With HSE06+D3, we obtain for RuO4 [C2/c] (at 3 GPa) (remark: doubtful) a reciprocal of the direction-averaged inverse hole effective mass of 2.176 m₀. With MACE-MPA-0 (machine-learned potential), we obtain for Sc3Sb2Te [C2/m] (C2/m order) a transverse elastic wave velocity in the polycrystal of 2.694 km s⁻¹ and a Debye temperature (elastic) of 301.4 K.